[PET-OMAD-S (machine-learned potential)] GeSiCSn in R3m: V/N = 18.3 Å^3/atom
[PBEsol+U] Ba2SrHf3O9 in Cmmm: V/N = 14.1 Å^3/atom
[PET-OMat-S+D3(BJ) (machine-learned potential)] ordered MgSn0.5Si0.5N2 in I-4: V/N = 12.2 Å^3/atom
[PET-MAD-S 1.6 (machine-learned potential)] GeBiTe2 in P2/m: V/N = 30.7 Å^3/atom